Simulation summary

1. Zn2CdMgS4 (I-42m, #121), +2.25% equibiaxial strain in (001): TASK theoretical smallest direct gap 3.601 eV
2. Ca2ZrTiO6 (P4/mmm): GW (G0W0@r2SCAN) theoretical smallest direct gap 3.950 eV